{"formula": "Ta2Ru", "sg": "I4/mmm", "xc": "r2SCAN meta-GGA", "computed electronic band gap E_g with SOC included [eV]": 0.00}
{"formula": "(010) Sc3Sb2Se surface", "sg": "Immm", "case": "Sc3Sb2Se-terminated, with Sc3Sb2Se beneath", "xc": "r2SCAN meta-GGA", "outward displacement of the outermost Sc atoms relative to the slab centre [Å]": -0.19, "outward displacement of the outermost Sb atoms relative to the slab centre [Å]": 0.18, "outward displacement of the outermost Se atoms relative to the slab centre [Å]": -0.02}
{"formula": "Sr2VN3", "sg": "C2/c", "case": "self-trapped hole polaron", "xc": "r2SCAN meta-GGA", "remark": "no self-trapped carrier was found", "self-trapping energy E_ST [eV]": 0.00}
{"formula": "(21-34) Y3IrO6 surface", "sg": "R-3", "case": "YO2-terminated, with YIrO2 beneath", "xc": "r2SCAN meta-GGA", "outward displacement of the outermost Y atoms relative to the slab centre [Å]": -0.34}
{"formula": "Li2SrGeS4", "sg": "I-42m", "case": "V_Li", "xc": "DD-RSH-CAM", "remark": "further charges may be stable", "ε(3+/+) − E_v [eV]": 0.46, "E_c − ε(3+/+) [eV]": 3.67, "ε(+/−) − E_v [eV]": 0.94, "E_c − ε(+/−) [eV]": 3.19}
{"formula": "(100) Cu3PSe2S2 surface", "sg": "Pmn21", "case": "CuPSe2-terminated, with S beneath, from the bulk band edges", "xc": "r2SCAN meta-GGA", "valence band maximum below the vacuum level [eV]": 5.59}
{"formula": "ScAl3N4", "sg": "Cm", "case": "Si_Al, site 2a at 0.49 0 0.49", "xc": "r²SCAN with HSE06 band edges", "remark": "further charges may be stable", "number of unpaired spins in charge state +1": 0.00, "number of unpaired spins in charge state 0": 1}
{"formula": "cubic CaAuBi", "case": "isolated Hf impurity", "xc": "r²SCAN+rVV10", "remark": "it replaces Ca; with a chemical potential of -2.34 eV for the replaced atom", "ΔH_sol (elemental solute reference) [eV]": 0.20}
{"formula": "Ag2HgGeTe3S", "sg": "Cm", "case": "(110) surface, ending in half a plane of Te over Hg, from the bulk band edges", "xc": "HSE06 hybrid DFT", "valence band maximum below the vacuum level [eV]": 5.36}
{"formula": "CaHfS3", "sg": "Pnma", "case": "V_S, site 4c at 0.47 0.25 0.62, in the growth that favours it most", "xc": "r²SCAN with HSE06 band edges", "remark": "further charges may be stable", "midgap formation energy [eV]": 0.55}
{"formula": "rutile SnO2", "case": "(H_i + V_Sn) complex", "xc": "PBE0", "remark": "the host may rearrange around v_Sn–H_i(0); v_Sn–H_i can rearrange into a lower defect; the host may rearrange around v_Sn(-1); v_Sn can rearrange into a lower defect", "E_bind for V_Sn′ + H_i• -> (V_Sn-H_i)× (energy released on pairing) [eV]": 2.32}
{"formula": "Cs3LiTi7O16", "sg": "P1", "case": "Nb_Ti, site 1a at 0.28 0.4 0.37", "xc": "r²SCAN with HSE06 band edges", "ε(+/0) − E_v [eV]": 3.80, "E_c − ε(+/0) [eV]": 0.76}
{"formula": "LaBi3Se6", "sg": "P21/m", "case": "F on Se's site, site 2e at 0.97 0.25 0.11, in the growth that favours it most", "xc": "r²SCAN+rVV10 with HSE06 band edges", "remark": "further charges may be stable", "midgap formation energy [eV]": 0.94}
{"formula": "Cs2Te3", "sg": "Cmc21", "case": "V_Cs, site 4a at 0 0.08 0, in the growth that favours it most", "xc": "r²SCAN+rVV10 with HSE06 band edges", "charge-state +2 formation energy (E_F at the VB maximum) [eV]": 1.14, "charge-state +1 formation energy (E_F at the VB maximum) [eV]": 0.94, "charge-state 0 formation energy (E_F at the VB maximum) [eV]": 1.16, "charge-state -1 formation energy (E_F at the VB maximum) [eV]": 1.57}
{"formula": "Ca5AuZn2", "sg": "I4/mcm", "case": "(001) surface, ending in Au over 2 Ca", "xc": "r2SCAN meta-GGA", "vacuum work function [eV]": 3.32}
{"formula": "zincite (ZnO)", "case": "(S_O + Cu_Zn) complex", "xc": "HSE06 hybrid DFT", "remark": "Cu_Zn–S_O(+4) may not be converged; Cu_Zn–S_O can rearrange into a lower defect; the host may rearrange around S_O(+2)", "E_bind for Cu_Zn• + S_O•• + h⁺ -> (Cu_Zn-S_O)•••• (energy released on pairing) [eV]": 1.21}
{"formula": "beta-Ga2O3", "sg": "C2/m", "case": "Ca on Ga's site next to Hf on Ga's site", "xc": "HSE06 hybrid DFT", "remark": "shallow levels aren't counted", "maximum stable charge [e]": 1, "lower limit of the stable charge-state range [e]": 0}
{"formula": "SrZnCr(PO4)2", "sg": "P-1", "case": "(001) surface, ending in Sr over O", "xc": "r²SCAN+U", "outward displacement of the outermost Sr atoms relative to the slab centre [Å]": -0.31}
{"formula": "SbS2", "sg": "C2/m", "xc": "HSE06 hybrid DFT", "computed bandgap in the monolayer limit [eV]": 2.12}
{"formula": "La6WO12", "sg": "R-3", "case": "C_O, site 18f at 0.04 0.86 0.89, in the growth that favours it most", "xc": "r²SCAN with HSE06 band edges", "charge-state +4 formation energy (E_F at the VB maximum) [eV]": -3.76, "charge-state +3 formation energy (E_F at the VB maximum) [eV]": -2.84, "charge-state +2 formation energy (E_F at the VB maximum) [eV]": -1.42, "charge-state +1 formation energy (E_F at the VB maximum) [eV]": 1.05, "charge-state -1 formation energy (E_F at the VB maximum) [eV]": 6.86, "charge-state -2 formation energy (E_F at the VB maximum) [eV]": 9.03}
{"formula": "(111) ScAg2Al surface", "sg": "Fm-3m", "case": "Ag-terminated, with Al beneath", "xc": "r2SCAN meta-GGA", "vacuum work function [eV]": 3.85}
{"formula": "Ba2Pd5Ge4", "sg": "Cmce", "case": "(110) surface, ending in Pd over Ge and Ba", "xc": "r2SCAN meta-GGA", "tensile surface stress τ averaged over in-plane directions [N/m]": 1.7}
{"formula": "HfZrO4", "sg": "Pc", "case": "(V_O + W_Hf) complex, an ordered alloy", "xc": "PBE0", "remark": "some electrons of W_Hf–v_O(-3) may be the host's own; some electrons of W_Hf(-3) may be the host's own", "E_bind for W_Hf′′′ + V_O× -> (W_Hf-V_O)′′′ (energy released on pairing) [eV]": 1.58}
{"formula": "P2Te2O9", "sg": "Cc", "case": "F on O's site, site 4a at 0.07 0.09 0.17", "xc": "DD-RSH-CAM", "ε(+/0) − E_v [eV]": 4.67, "E_c − ε(+/0) [eV]": 1.84}